DFT results

GaN (hexagonal, P63mc) with 2.78% Bi occupancy on the N site (1.2×10²¹ cm⁻³) (periodic array of neutral dopants, at the undoped r2SCAN lattice, no spin-orbit coupling) was studied in r²SCAN (remark: not checked against measurements), where its theoretical average energy of the next-to-lowest dopant band within the band gap, referenced to the valence-band maximum equals 1.35 eV, its theoretical lowest energy of the second-lowest impurity band in the forbidden gap, measured from the valence-band maximum equals 1.21 eV, its theoretical top of the second-lowest impurity band in the band gap, measured from the valence band maximum equals 1.55 eV, its occupation of the second-lowest in-gap impurity band equals 100 %, its Bi projection of the second impurity band up from the bottom of the gap equals 33 % and its localization on the atoms neighbouring Bi of the second-lowest in-gap impurity band equals 19 %.

An ordered monolayer of the silanetriol C10H7F17O3Si (O-H* + R-Si(OH)3 → O-Si(OH)2R* + H2O, R = 1H,1H,2H,2H-perfluorodecyl) on hydroxylated wurtzite ZnO(0001), with 5.6 bridging OH per nm² was studied in r²SCAN+rVV10 on rev-vdW-DF2 geometries (remark: not checked against measurements; the polar slab has an unscreened field; the silanes aren't cross-linked; a small difference, which magnifies errors; at one density or more, protons moved, so the layer isn't quite the equation's product; at one density or more, includes a rearrangement of the surface), where its differential reaction energy per molecule from 2.22 to 2.77 molecules/nm² (negative = favorable) equals -4.6 eV and its differential reaction energy per molecule from 2.77 to 3.70 molecules/nm² (negative = favorable) equals -0.8 eV.

nitrogen substituting for oxygen in amorphous indium gallium oxide with In:Ga = 1:5 (at an O site originally bonded to Ga at 1.84 Å, Ga at 1.91 Å, Ga at 1.95 Å) was studied in HSE06 (relaxed in HSE06) (remark: a learned potential made the glass; not checked against measurements, and a related check on crystals missed; one site in one model), where its U_eff equals 0.04 eV.

Within rev-vdW-DF2, the reaction Al(N(CH3)2)3* → Al(N(CH3)2)2* + N(CH3)2* on Al/Sc-terminated Al3Sc(111) precovered with 2.0 Me-amd per nm² (2.03 nm² cell, Me-amd: N,N'-dimethylacetamidinate) is found to have a TS Al···N distance (bond cleavage) of 2.80 angstrom, a magnitude of the imaginary frequency at the transition state in the rigid-slab approximation of 68 cm⁻¹, a net Bader charge of the adsorbate at the transition state of -1.31 e and a ΔE_ZPE‡ for the forward reaction of -0.05 eV.

Within RPBE//rev-vdW-DF2, atomic Al adsorbed on Rh(211) precovered with 5.6 Al per nm² (1.07 nm² cell) (remark: the same calculation in rev-vdW-DF2 missed its lab check on clean surfaces) is found to have a formation energy with solid elemental Al as reference of -1.14 eV and a change in E_ads with respect to the pristine surface (positive = less strongly bound) of 0.67 eV.

Within PBEsol ΔSCF on r²SCAN+rVV10 geometries, an F atom (bonded to Hf of the surface) of reacted SF4 (split into F3S (on O) and F (on Hf)) on (-111)-oriented monoclinic HfO2 after surface hydroxylation (2.3 × 10¹⁴ terminal and 2.3 × 10¹⁴ bridging OH groups/cm²) (coverage 0.76 per nm²) (remark: its lab check passed, but had no case like this; other products may be lower) is found to have a F 1s core-level binding energy (CLBE, from the surface's pre-adsorption vacuum level, aligned to one measured peak) of 688.87 eV.

Within PBEsol ΔSCF on r²SCAN+rVV10 geometries, an O atom (bonded to 2 Si of the surface; one of 2 alike) of reacted RuO4 (split into HORu (with H from the slab, on C) and 3 × O (on Si)) on CH3-terminated Si(111) (one CH3 per surface Si atom) (coverage 0.87 per nm²) (remark: its lab check passed, but had no case like this; other products may be lower) is found to have an O 1s core-level binding energy (CLBE, from the surface's pre-adsorption vacuum level, aligned to one measured peak) of 535.01 eV.

Within r²SCAN+rVV10, a top Hf atom (originally bonded to 6 F; already out on the surface, 6.3 Å from its lattice site) carrying 2 NH2 (the surface has 2 F fewer) on fluorinated monoclinic HfO2(-111), with 18.3 F per nm² (in a rebuilt form of the surface, 1.31 nm² cell) (remark: the surface has many rebuilt forms, and lower ones may exist; the surface is metastable, as it has a lower form) is found to have a net Bader charge on the Hf atom of 2.73 e, a total ligand charge from Bader analysis of -1.10 e, a Δz of the Hf atom (positive outward) of -0.71 angstrom, a shortest bond distance from the Hf atom to the surface of 2.18 angstrom and a residual coordination number of the Hf atom to the surface of 2.

Substitutional Fe on the Ti site in rutile (TiO2) (net spin 5 μB at charge -1 and 4 μB at charge -2) was studied in r²SCAN (remark: depends on the cell's size; the host also self-traps holes; such energies were too low in their lab check), where its vertical emission energy for radiative hole capture at charge state -2 equals 1.36 eV.

Within r²SCAN, an interfacial N dangling bond backed by two Si and one Ga, with H added, in Si3N4 on the polar faces of GaN (1.1 Å into the amorphous Si3N4 from interface 1, the Ga face, (0001), of GaN against Si3N4) (remark: one site in one model; a lower structure may be missing; not checked against measurements) is found to have a H binding energy relative to the gas-phase atom (positive when bound, E_F midway between the VBM and CBM of GaN) of 3.99 eV and a H removal energy referenced to the free atom at E_F = E_v + E_g of GaN (positive if bound) of 2.81 eV.

Within HSE, the Si-Si pair (Si_Al–Si_Al) in α-Al2O3 (space group R-3c) (in its lowest form at each charge) (remark: not checked against measurements) is found to have a P_min (q = -2, E_F at VBM), lowest principal value of the elastic dipole tensor P_ij (P > 0 for expansion) of 20.2 eV, an intermediate principal double-force moment of the defect (elastic dipole, positive = expansive), charge -2, Fermi level at the top of the valence band of 42.5 eV and a P_1 in the -2 charge state for E_F = E_v (elastic dipole principal values ordered P_1 ≥ P_2 ≥ P_3, positive for dilatation of the crystal) of 42.5 eV.

Within HSE, the Al-Al pair (Al_Sn–Al_Sn) in rutile SnO2 (charge 0, spin 1, about C1 symmetry, nucleus: Al with 6 O at 1.84 to 2.12 Å, part of the defect, 2.12 Å from the atom with the most spin) (remark: the isotropic part lacks core polarization) is found to have a smallest-magnitude principal value of the ²⁷Al hyperfine tensor of -12.1 MHz, an intermediate-magnitude principal value of the ²⁷Al hyperfine tensor of -12.4 MHz and an aluminum-27 A-tensor principal value with the largest magnitude of -13.5 MHz.

The ligand transfer F* + HCOOH → HCOO* + HF, which hands HCOO to a top Si atom (originally bonded to 3 O and 1 F) on α-cristobalite SiO2(101) with 4.9 F per nm² (1.63 nm² cell) was studied in r²SCAN+rVV10, where its r(O–Si) for the newly formed bond, product equals 1.65 angstrom.

Within r²SCAN+rVV10//rev-vdW-DF2, the conversion of adsorbed NH3 to adsorbed NH2 plus adsorbed hydrogen on Ru(10-15) covered beforehand by 1.2 DMBD per nm² (1.69 nm² cell, dmbd: 2,3-dimethylbutadiene) (remark: not checked against measurements) is found to have an energy change of the surface reaction, each species adsorbed on its own of -0.80 eV.

Within r²SCAN on r²SCAN+rVV10 geometries, a C atom (bonded to 3 H and C) of intact adsorbed HexSH on bare Cu(111) (coverage 0.67 per nm²) is found to have an initial-state Bader charge of C (no core hole) of 0.02 e, a final-state Bader charge of C, including the core-hole charge of -1.11 e and a change in adsorbate Bader electron population from the ground state to the core-hole state (overestimates electron transfer) of 0.27.

Within PW6B95-D3(BJ)//ωB97X-D3(BJ), the reactant complex of the gas-phase ligand exchange Ir(acac)3 + BH3 → IrH(acac)2 + BH2OC(CH3)(CHC(CH3)(O)) (singlet; acac: acetylacetonate) (remark: not checked against measurements) is found to have an enthalpy at 298 K with respect to the infinitely separated reactants of -64.3 kJ mol⁻¹.

Within r²SCAN, Pd diffusion via vacancies in hexagonal Ti3SiC2 (space group P63/mmc) (on Si's site, paired with a vacancy of Si) (remark: not checked against measurements; activation energies built on it missed their lab check) is found to have an in-plane migration barrier, (001) plane of 0.70 eV and an energy of the highest solute–vacancy exchange transition state above the lowest-energy solute–vacancy pair of 0.32 eV.

The band of the antisymmetric deformation of CH3 bonded to O (2 modes per cell) at the reacting site before the step OMe* → O* + CH3* (earlier: OMe is adsorbed alone) on Mo(110) (clean) (1.1 nm² cell) was studied in GGA-PBEsol (remark: such values missed their lab check in r2SCAN+rVV10), where its intensity-weighted centroid of the harmonic frequencies equals 1402 cm⁻¹.

Within r²SCAN, an In atom (neighbours O at 2.01, 2.05, 2.07, 2.25 and 2.44 Å; nearest metal In at 3.06 Å; 2.28 Å from the defect) at an O vacancy (charge +2; the missing O was bonded to 3 In and 1 Ga; nearest metals In at 2.3 Å, In at 2.4 Å, Ga at 2.4 Å, In at 2.5 Å and Ga at 3.7 Å) in amorphous mixed oxide of indium, gallium and zinc in the atomic proportions 3:2:1 (remark: not checked against measurements; a learned potential made the glass; without the cell's charged background, about 0.2 eV higher per unit of positive charge; with the core hole its sign may differ) is found to have an In 1s BE shift (initial state only) vs. mean In BE of the defect-free film of 0.57 eV and an initial-state contribution to the In 1s binding energy shift, referenced to the same atom with no defect present of 0.62 eV.

Within HSE06-D3(BJ) on r²SCAN+rVV10 geometries, a single F atom on free-standing monolayer 1H-MoS2 with two S vacancies, one per face, as close together as possible (remark: r2SCAN+rVV10 missed the one such barrier measured; bonds of the sheet break open; only between two bound sites, not for getting free; leaving the opening costs more; partly strain, at r2SCAN+rVV10's lattice constant) is found to have an activation energy for crossing the sheet from the site where it lands of 1.64 eV.

The Sc-vacancy pair (Sc_Al–V_N) in wurtzite AlN (space group P63mc) (charge +2, spin 1/2, about Cs symmetry, nucleus: N with 4 Al at 1.84 to 1.93 Å, 3.55 Å from the atom with the most spin, mean of 2 alike) was studied in HSE, where its ¹⁴N principal hyperfine coupling constant (smallest in magnitude) equals 4.31 MHz, its ¹⁴N A-tensor eigenvalue of intermediate magnitude equals 4.33 MHz, its largest-magnitude principal value of the ¹⁴N hyperfine tensor equals 7.58 MHz and its core-polarization correction to the ¹⁴N Fermi-contact hyperfine coupling equals -0.89 MHz.

Within LC-ωPBE-D3(BJ)/SMD//B3LYP-D4, SiGe cluster model GeH(SiH3)2-H undergoing Ge-H oxidation by aqueous ClO⁻ (3 further explicit waters, etchant at 1 mol/L, one-step oxidation) (remark: this method missed its lab check; the change with temperature is unreliable; B3LYP-D4 and ωB97M-V disagree, so the saddle may be misplaced; only the oxidant's O transfer was searched, and its Cl transfer may be much faster; ωB97M-V's barriers for Ge and SiGe are far above those from measured etch rates) is found to have a log10 of the reaction rate per bond in 1/s from the Eyring equation at 80 °C with 1 M etchant of -11.4.

Within r²SCAN+rVV10//rev-vdW-DF2, SiH3SiH2 adsorbed on Ni/Si-terminated NiSi(111) precovered with 1.9 dmap per nm² (1.54 nm² cell, dmap: 1-dimethylamino-2-propoxide) (remark: the same calculation in rev-vdW-DF2 missed its lab check on clean surfaces; the layer has a lower arrangement that the search missed) is found to have an E_f (vs. SiH4(g), H2(g)) of -0.83 eV.

Within r²SCAN on HSE06 geometries, Cr on Si's site in 3C-SiC (space group F-43m) (3C polytype, charge 0, spin 1, about Td symmetry, nucleus: Si with 4 C at 1.88 to 1.89 Å, 3.09 Å from the atom with the most spin, mean of 12 alike) is found to have a site spin magnetisation (Voronoi-cell integration) of 0.011 electrons.

A Si atom (bonded to 2 O at 1.64 to 1.67 Å and 2 Si at 2.34 to 2.39 Å; bonded to the added O; 0.4 Å into the Si0.75Ge0.25 from the Si0.75Ge0.25/SiO2 interface at the channel's upper face) at an O vacancy with added H and OH (charge 0; 0.2 Å into the amorphous SiO2 from the Si0.75Ge0.25/SiO2 interface at the channel's upper face) in a stack of HfO2/SiO2 on s-Si0.75Ge0.25(001) (pseudomorphic to Si) was studied in PBEsol ΔSCF on HSE06 geometries (remark: atoms' shifts narrowly missed their lab check; one small model of the interface; the alloy is an ordered stand-in; the frozen core made Si's shifts 12% too large in test molecules), where its Si 2p binding energy shift with respect to the same atom without the defect equals 0.09 eV, its initial-state contribution to the Si 2p core-level shift relative to the same atom without the defect equals 0.11 eV and its ΔE_B^final(Si 2p), screening term only, vs. the same atom without the defect equals -0.02 eV.

Within r²SCAN, an O atom (bonded to 3 In and 1 Zn; 2.77 Å from the defect) at an O vacancy (charge 0; the missing O was bonded to 4 In; nearest metals In at 1.8 Å, In at 2.1 Å, In at 2.2 Å, In at 2.8 Å and In at 3.5 Å) in amorphous In-Ga-Zn oxide (In:Ga:Zn = 4:1:1) (remark: such values missed their lab check; a learned potential made the glass; includes a lasting rearrangement of the glass) is found to have a ¹⁷O quadrupole coupling constant (C_Q) of -1.86 MHz and an electric-field-gradient (EFG) asymmetry η of 0.43.

a bilayer of BiTeCl (Te-Bi-Cl from the bottom) in AbC AcB stacking (sites lettered from the bottom, anions in capitals) was studied in rev-vdW-DF2 (remark: not checked against measurements), where its E_VBM − E_vac (top side) equals -7.032 eV and its vacuum-aligned CBM (top-side vacuum reference) equals -6.119 eV.

An ordered monolayer of the amine C6H7N (R-NH2 → RNH2*, R = phenyl) on unmodified nickel (111) (4.81 molecules per nm², 2 per cell) was studied in r²SCAN+rVV10 on rev-vdW-DF2 geometries (remark: this kind of calculation missed its lab check; such changes were mostly too negative), where its coating-induced work function change equals -2.64 eV.

A Zn atom (bonded to 4 O; 3.99 Å from the defect) at interstitial H (charge -1; as a hydroxyl; nearest metals Zn at 2.4 Å, Zn at 2.5 Å, Zn at 2.6 Å, Zn at 2.8 Å and In at 3.3 Å) in non-crystalline In-Zn oxide of metal composition In:Zn = 1:1 was studied in r²SCAN (remark: such values missed their lab check; a learned potential made the glass; it may ionize in a larger cell; metals trap two of the electrons, and in HSE06 such forms are almost never as stable as charge +1), where its ⁶⁷Zn C_Q equals 36.2 MHz and its electric-field-gradient (EFG) asymmetry η equals 0.36.

Within ωB97X-D3(BJ), the homogeneous gas-phase step Sc(N(CH3)2)3 + NH2 ⟶ NH3 + Sc(CH3NCH2)(N(CH3)2)2 is found to have a partial atomic charge (Hirshfeld) on Sc in product 1 of 0.60 e, a N-H distance (new bond, second product) of 1.01 angstrom, a Mayer bond order of the new N-H bond in the second product of 1.00 and a Hirshfeld partial charge q(N) in the second product of -0.33 e.

The etch step *AsH2 + *AsH → *As + AsH3(g) (AsH3 forming from AsH2 and a neighbouring AsH; once the site has reacted with 3 HF) on bare (110) surface of GaAs (1.35 nm² cell) was studied in r²SCAN+rVV10 (remark: the product's form varies between like surfaces; the reference surface relaxed to a lower form), where its dipole moment change Δμ_z per cell (z pointing out of the surface, after minus before the step, any volatile product removed) equals -0.58 e Å.

Substitutional Re on the Ga site in monoclinic GaAl7N8 (space group Cm) (an ordered alloy) was studied in HSE, where its nearest-neighbour distance d_NN of Re (neighbour: N), charge +1 equals 1.92 angstrom, its off-center distance of the Re dopant, charge state +1 equals 0.27 angstrom, its nearest-neighbour distance d_NN of Re (neighbour: N), charge 0 equals 1.99 angstrom, its off-center distance of the Re dopant, charge state 0 equals 0.41 angstrom, its nearest-neighbour distance d_NN of Re (neighbour: N), charge -1 equals 2.08 angstrom and its off-center distance of the Re dopant, charge state -1 equals 0.14 angstrom.